| Compound | Symmetry | Functional | Result |
|---|---|---|---|
| orthorhombic Ga2Si2Y5 | No. 64 | r2SCAN | NN Si–Si separation 2.50 angstrom; minimum Y–Ga interatomic distance 2.99 angstrom; minimum Y–Si interatomic distance 3.01 angstrom |
| LiAgMgBr4 | Imma | r²SCAN+rVV10 | minimum Ag–Br interatomic distance 2.62 angstrom; minimum Mg–Br interatomic distance 2.63 angstrom; minimum Li–Br interatomic distance 2.68 angstrom |